rev-vdW-DF2 run on TaSi2C3 (P3m1), on the lattice of GeSi2C3 finished: density of states within about 0.2 eV of the Fermi energy = 0.395 states/eV per atom
DSH run on rock-salt YN, +1.12% shear, axes [001] and [110] finished: calculated VBM–CBM gap = 1.16 eV [observed: unstrained YN (Fm-3m): band gap 1.5 eV]
DD-RSH-CAM run on C₄H₂₀Cl₆Ir₂O₆ (P-1), pressurized to 4 GPa finished: calculated VBM–CBM gap = 5.91 eV
MACE-MPA-0 (machine-learned potential) run on Pd2CoNiGe2 (P-4m2) finished: lowest optical phonon frequency at Γ (imaginary shown as negative) = 90.61 1/cm
OFR2 run on Ge₃Si₂C (P3m1), biaxially strained by +2% in the (10-10) plane finished: density of states within about 0.4 eV of the Fermi energy = 0.136 states/eV per atom
DFT-HSE06 run on mitrofanovite Pt₃Te₄ (remark: doubtful: it includes the strain energy of another functional's geometry) finished: ΔE_f = -0.50 eV per atom
PET-MAD-S 1.6 (machine-learned potential) run on Al₂In₄Sb₃As₃ (P-4m2) finished: Voigt–Reuss–Hill shear modulus = 25.74 GPa, E_Hill = 66.28 GPa, C11 = 90.29 GPa, C12 = 24.43 GPa, C13 = 40.66 GPa, C33 = 76.44 GPa
SevenNet-0 (machine-learned potential) run on lithium strontium silver phosphide LiSr₂AgP₂ (P-6m2) finished: cell volume per atom = 23.1 Å³/atom
evGW0@r²SCAN run on ordered Hf₀.₅Zr₀.₂₅Ti₀.₂₅O₂ (C2/m), biaxially strained by +0.5% in the (001) plane finished: calculated VBM–CBM gap = 4.77 eV
DFT-r2SCAN run on Sc₆Zn₅In intermetallic (Cmmm) finished: density of states within about 0.4 eV of the Fermi energy = 0.696 states/eV per atom
DFT-r2SCAN run on Hg₂Pb₃S₄Te (Imm2) finished: hole effective mass (harmonic mean over directions) = 1.613 m_e
HSE06+D3 run on BTe₃O₃F₁₅ (P6₃/m) finished: calculated VBM–CBM gap = 6.49 eV
DFT-PBEsol run on bismuth nickel oxide BiNiO₃ (Pm-3m) finished: density of states within about 0.2 eV of the Fermi energy = 0.400 states/eV per atom, total-energy difference E − E_R-3c = 82.35 meV per atom
optB88-vdW run on Co2Ge3 (C2/c) (remark: doubtful: it includes the strain energy of another functional's geometry) finished: ΔE_f = -0.05 eV per atom
BEEF-vdW run on Ta6MoW4Co (Imm2) finished: cell volume per atom = 16.7 Å³/atom
DD-r²SCANH run on NaMgBiI6 (P312) finished: calculated VBM–CBM gap = 3.95 eV
DFT-PBEsol run on wurtzite-kesterite ZnAg₂SiS₄, +1.5% [010] uniaxial strain finished: effective mass of electrons = 0.19 m_e
LAK run on AlIn₂P₂As (P3m1), ε_biax = +1.6% in the (0001) plane, all other strains zero finished: effective mass of electrons = 0.13 m_e
PET-OMat-S (machine-learned potential) run on Cu₃AsTe₄ (Pmn2₁), biaxially strained by -1.5% in the (001) plane finished: strain energy per atom = 3.186 meV per atom, average in-plane stress (tensile positive) = -1.286 GPa
rev-vdW-DF2 run on V₂TaS₄Se₂ (P3m1) finished: density ρ = 5.459 g/cm^3, average nearest-neighbour interatomic distance = 2.446 angstrom, lattice parameter a = 3.268 angstrom, c-axis length = 18.71 angstrom, mean distance d_avg of the 6 nearest atoms from the V site = 2.383 angstrom
DFT-PBEsol run on Mn3NiAl4 (Pmmm) finished: ΔE_f = -0.34 eV per atom
DFT-PBEsol run on lead mercury telluride PbHgTe₂ (C2) finished: density ρ = 9.138 g/cm^3, average nearest-neighbour interatomic distance = 3.055 angstrom, lattice parameter a = 7.641 angstrom, lattice constant b = 13.13 angstrom, c-axis length = 7.655 angstrom, conventional unit cell angle β = 109.8 °
optB88-vdW run on HgCu₂SiS₂TeSe (P1), biaxially strained by -4.5% in the (001) plane finished: calculated VBM–CBM gap = 0.60 eV
r²SCAN+D3(BJ) run on WSeS (Imm2) finished: total energy minus that of the C2/m configuration in which 65% of pairs are unlike = -0.064 meV per atom